Simulation summary

| Compound | Space group | Method | Remark | Formation enthalpy [eV per atom] |
|---|---|---|---|---|
| LaSc3H4I8 | Imm2 | LDA | doubtful: it includes the strain energy of another functional's geometry | -1.46 |